Computed values

Task: estimate the r2SCAN+rVV10 result for a Cl atom (in ClSn; bonded to Sn) of reacted SnCl4 (split into ClSn (on Ir) and 3 × Cl (on Ir)) on (2×2)-O_fcc/Ir(111) at θ_O = 0.25 (adsorbed at a surface density of 0.98 × 10¹⁴ per cm²) (remark: other products may be lower).
Answer: chlorine–tin bond length 2.31 Å and height z (z = 0 at the top heavy atom of the adsorbate-free surface) 3.3 Å

Q: What does RPBE//rev-vdW-DF2 give for the reaction NH$_3$* + I* → NH$_2$* + HI* on Mo(110) precovered with 6.2 I per nm² (supercell area of 1.12 nm²) (remark: the barrier may be too high, as the path starts above the reactants' lowest state; the top lies below the separated reactants or products)?
A: The transition-state energy relative to the separately adsorbed reactants is 1.54 eV and the reverse E$_a$ relative to isolated adsorbed products is -0.09 eV.

Task: estimate the transition-state theory on rev-vdW-DF2//r2SCAN+rVV10 result for the etch step (*O)SnF3 + H2O(g) → *OH + SnF3(OH)(g) (H2O breaking the last Sn-O back bond; once the site has reacted with 2 HF; Sn in place of the reacting Si atom; the site also has a dative bond to *OH) on low-cristobalite SiO$_2$(101) carrying 4.9 single silanol (≡Si–OH) sites per nm² (cell area 1.63 nm²) (remark: r2SCAN+rVV10 missed its lab check on barriers; a higher saddle may lie on the way; other bonds change too; the products lie above the transition state; the saddle may be that of another motion).
Answer: decadic logarithm of the barrier-crossing frequency per vacant site in s⁻¹ from the gas at 1 Torr and 250 °C 3.2, decadic logarithm of the barrier-crossing frequency per vacant site in s⁻¹ from the gas at 1 Torr and 600 °C 2.9, log10 of the rate constant in s⁻¹ for reaction from the adsorbed state at 25 °C 0.0, log10 of the rate constant in s⁻¹ for reaction from the adsorbed state at 250 °C 6.1 and log10 of the rate constant in s⁻¹ for reaction from the adsorbed state at 600 °C 9.4

Task: estimate the r²SCAN result for a Zn atom (neighbours O at 1.91, 1.98 and 2.05 Å; H at 1.62 Å; nearest metal Zn at 2.76 Å; 1.62 Å from the defect) at an O vacancy with one H 2.6 Å away (charge -1; as H on metal; the missing O was bonded to 2 In and 2 Zn; the metals nearest to the vacant site are In at 1.6 Å, In at 2.0 Å, Zn at 2.2 Å, Zn at 2.3 Å and Ga at 3.4 Å) in InGaZnO$_4$ (amorphous, low density, 5.24 g/cm³) (remark: such values missed their lab check; a learned potential made the glass; metals trap two of the electrons, and in HSE06 such forms are almost never as stable as charge +1; the sign means little, as η is near 1).
Answer: electric quadrupole interaction constant C_Q(⁶⁷Zn) 23.8 MHz and quadrupolar asymmetry parameter η$_Q$ 0.86